ordered Mg0.25Cd0.75O in Pmmm, substitutional chlorine impurity at the oxygen site (ClO), Wyckoff 2s, x = 0.5, y = 0, z = 0.22; r²SCAN with HSE06 band edges (remark: further charges may be stable); (+1/0) thermodynamic transition level above the valence band edge 1.28 eV
stannite Ag2CdGeSe4 in I-42m, vacancy on the selenium sublattice (VSe); HSE; (+2/0) thermodynamic transition level above the valence band edge 0.22 eV; (+2/0) thermodynamic transition level below the conduction band edge 0.66 eV
strontium gallate in P21/c, vacancy on the gallium sublattice (VGa), Wyckoff 4e, x = 0.35, y = 0.14, z = 0.57; r²SCAN with HSE06 band edges (remark: further charges may be stable); (+2/+1) thermodynamic transition level above the valence band edge 1.05 eV; (+2/+1) thermodynamic transition level below the conduction band edge 3.47 eV; (+1/0) thermodynamic transition level above the valence band edge 1.59 eV; (+1/0) thermodynamic transition level below the conduction band edge 2.93 eV; (0/-1) thermodynamic transition level above the valence band edge 1.81 eV; (0/-1) thermodynamic transition level below the conduction band edge 2.72 eV
Cu3AsS4 in Pmn21, interstitial Cu; HSE; (+1/-1) thermodynamic transition level above the valence band edge 0.77 eV; (+1/-1) thermodynamic transition level below the conduction band edge 0.17 eV
Cu2MgSnTe4 in I-42m, hydrogen in an interstitial position (H_i); HSE; (+1/-1) thermodynamic transition level above the valence band edge 0.55 eV; (+1/-1) thermodynamic transition level below the conduction band edge 0.38 eV
AgCuZnSiTe4 in I-4, P on Si's site; HSE; (+1/0) thermodynamic transition level above the valence band edge 0.36 eV; (+1/0) thermodynamic transition level below the conduction band edge 0.62 eV; (0/-1) thermodynamic transition level above the valence band edge 0.77 eV; (0/-1) thermodynamic transition level below the conduction band edge 0.21 eV
Nb2SiTe4 in P21/c, substitutional fluorine impurity at the tellurium site (FTe), Wyckoff 4e, x = 0.38, y = 0.52, z = 0.62; HSE; (0/-1) thermodynamic transition level above the valence band edge 0.29 eV; (0/-1) thermodynamic transition level below the conduction band edge 0.09 eV
SrCa2BiN in P4/mmm, substitutional vanadium impurity at the calcium site; HSE; (+2/+1) thermodynamic transition level above the valence band edge 0.05 eV; (+2/+1) thermodynamic transition level below the conduction band edge 0.78 eV; (+1/0) thermodynamic transition level above the valence band edge 0.55 eV; (+1/0) thermodynamic transition level below the conduction band edge 0.27 eV
ordered Ba1.5Ca0.5Si in Ibam, vacancy on the silicon sublattice (VSi); DD-RSH-CAM (remark: further charges may be stable); (+2/+1) thermodynamic transition level above the valence band edge 0.16 eV; (+2/+1) thermodynamic transition level below the conduction band edge 0.07 eV
rhombohedral LaAlO3 in R-3c, N on O's site next to Sr on La's site; r²SCAN (remark: N_O–Sr_La(+5) may not be converged); (+5/+3) thermodynamic transition level above the valence band edge -0.47 eV
Ba2GaNbO6 in Fm-3m, substitutional vanadium impurity at the niobium site; r²SCAN with HSE06 band edges (remark: further charges may be stable); (+2/0) thermodynamic transition level above the valence band edge 0.94 eV; (+2/0) thermodynamic transition level below the conduction band edge 3.87 eV
cubic indium monoarsenide in F-43m, substitutional bismuth impurity at the indium site (BiIn); HSE (remark: further charges may be stable); (+2/+1) thermodynamic transition level above the valence band edge 0.16 eV; (+2/+1) thermodynamic transition level below the conduction band edge 0.27 eV
IrSb2 in P21/c, C on Sb's site, site 4e at 0.16 0.64 0.32; HSE; (+1/0) thermodynamic transition level above the valence band edge 0.43 eV; (+1/0) thermodynamic transition level below the conduction band edge 0.33 eV
ordered Hf0.5Zr0.5O2 in Cmmm, substitutional iron impurity at the hafnium site (FeHf); r²SCAN with HSE06 band edges; (+1/0) thermodynamic transition level above the valence band edge 1.19 eV; (0/-1) thermodynamic transition level above the valence band edge 1.34 eV
Ba2Mg3F10 in C2/m, vacancy on the barium sublattice (VBa), 4i position, fractional coordinates 0.11, 0, 0.72; HSE (remark: further charges may be stable); (0/-2) thermodynamic transition level above the valence band edge 1.19 eV; (0/-2) thermodynamic transition level below the conduction band edge 8.29 eV
calcium magnesium silicide in Pnma, substitutional cobalt impurity at the magnesium site (CoMg); HSE; (0/-1) thermodynamic transition level above the valence band edge 0.01 eV; (0/-1) thermodynamic transition level below the conduction band edge 0.29 eV
ZnGa3ON3 in P1, substitutional gadolinium impurity at the zinc site (GdZn), 1a position with (x, y, z) = (0.66, 0.84, 0.75); r²SCAN with HSE06 band edges (remark: further charges may be stable; 4f levels left out); (+1/0) thermodynamic transition level above the valence band edge 2.58 eV; (+1/0) thermodynamic transition level below the conduction band edge 0.03 eV
amorphous Si4O5N2, C on N's site, mean over sites; HSE (remark: this method failed its lab check in oxides; a learned potential made the glass; HSE06 spreads holes too much in silica; often metastable; the carrier often lies away from the defect); (+2/+1) thermodynamic transition level above the valence band edge 0.13 eV; (+2/+1) thermodynamic transition level below the conduction band edge 5.32 eV
BiSnSbO6 in P-31c, tin on the antimony site (SnSb); r²SCAN with HSE06 band edges; (0/-1) thermodynamic transition level above the valence band edge 0.02 eV
K2ZrGe2O7 in C2/c, substitutional niobium impurity at the zirconium site (NbZr); r²SCAN with HSE06 band edges; (+1/0) thermodynamic transition level above the valence band edge 4.33 eV; (+1/0) thermodynamic transition level below the conduction band edge 1.61 eV; (0/-1) thermodynamic transition level above the valence band edge 5.03 eV; (0/-1) thermodynamic transition level below the conduction band edge 0.91 eV; (-1/-3) thermodynamic transition level above the valence band edge 5.04 eV; (-1/-3) thermodynamic transition level below the conduction band edge 0.90 eV
polar orthorhombic zirconium oxide, substitutional boron impurity at the zirconium site (BZr); r²SCAN with HSE06 band edges; (+3/+2) thermodynamic transition level above the valence band edge 0.52 eV; (+3/+2) thermodynamic transition level below the conduction band edge 4.97 eV
α-vanadia in Pmmn, substitutional silicon impurity at the vanadium site (Si_V); r²SCAN+rVV10 with HSE06 band edges; (+2/+1) thermodynamic transition level above the valence band edge 1.23 eV; (+2/+1) thermodynamic transition level below the conduction band edge 2.03 eV
MgGa2SnAs4 in I-42m, gallium on the tin site (GaSn); HSE; (0/-1) thermodynamic transition level above the valence band edge 0.03 eV; (0/-1) thermodynamic transition level below the conduction band edge 1.14 eV
amorphous HfSiO4, Cr on Si's site, mean over sites; HSE (remark: this method failed its lab check; a learned potential made the glass); (+2/+1) thermodynamic transition level above the valence band edge 0.54 eV; (+2/+1) thermodynamic transition level below the conduction band edge 5.39 eV; (+1/0) thermodynamic transition level above the valence band edge 1.16 eV; (+1/0) thermodynamic transition level below the conduction band edge 4.78 eV; (0/-1) thermodynamic transition level above the valence band edge 2.90 eV; (0/-1) thermodynamic transition level below the conduction band edge 3.03 eV
theta-aluminium oxide in C2/m, substitutional hafnium impurity at the aluminum site adjacent to a vacancy on the oxygen sublattice (HfAl–VO); HSE; (+1/0) thermodynamic transition level above the valence band edge 4.51 eV; (+1/0) thermodynamic transition level below the conduction band edge 2.06 eV; (0/-1) thermodynamic transition level above the valence band edge 5.66 eV; (0/-1) thermodynamic transition level below the conduction band edge 0.92 eV
AsP5 in Cm, substitutional sulfur impurity at the phosphorus site (SP), 2a position with (x, y, z) = (0.26, 0, 0.14); HSE; (+1/0) thermodynamic transition level above the valence band edge 0.07 eV; (+1/0) thermodynamic transition level below the conduction band edge 0.70 eV; (0/-1) thermodynamic transition level above the valence band edge 0.51 eV; (0/-1) thermodynamic transition level below the conduction band edge 0.26 eV
CaAlSiO4F in C2/c, O on F's site; r²SCAN with HSE06 band edges; (0/-1) thermodynamic transition level above the valence band edge 1.90 eV; (0/-1) thermodynamic transition level below the conduction band edge 5.37 eV
non-crystalline Al50N50, substitutional ruthenium impurity at the aluminum site (RuAl), average over sites; r²SCAN (remark: the same calculation in HSE06 failed its lab check in oxides; a learned potential made the glass); (+3/+2) thermodynamic transition level above the valence band edge -0.60 eV; (+2/+1) thermodynamic transition level above the valence band edge 0.00 eV; (+1/0) thermodynamic transition level above the valence band edge 1.00 eV; (0/-1) thermodynamic transition level above the valence band edge 1.80 eV; (+3/+1) thermodynamic transition level above the valence band edge -0.30 eV
NaCl-type cadmium(II) sulfide, substitutional lithium impurity at the cadmium site (LiCd); DD-RSH-CAM; (+1/-1) thermodynamic transition level above the valence band edge 0.47 eV; (+1/-1) thermodynamic transition level below the conduction band edge 1.10 eV
non-crystalline Nb28.57O71.43, hydrogen in an interstitial position (H_i), average over sites; HSE (remark: this method failed its lab check; a learned potential made the glass; the carrier often lies away from the defect); (0/-1) thermodynamic transition level above the valence band edge 3.99 eV; (0/-1) thermodynamic transition level below the conduction band edge 0.32 eV; (+1/-1) thermodynamic transition level above the valence band edge 3.99 eV; (+1/-1) thermodynamic transition level below the conduction band edge 0.32 eV
pseudowollastonite (monocalcium silicate) in C2/c, vacancy on the oxygen sublattice (VO), 8f (0.15, 0.15, 0.19); HSE (remark: further charges may be stable); (+2/+1) thermodynamic transition level above the valence band edge 2.45 eV; (+2/+1) thermodynamic transition level below the conduction band edge 4.09 eV
half-Heusler ScAuSn in F-43m, interstitial H; HSE; (0/-1) thermodynamic transition level above the valence band edge 0.03 eV; (0/-1) thermodynamic transition level below the conduction band edge 0.28 eV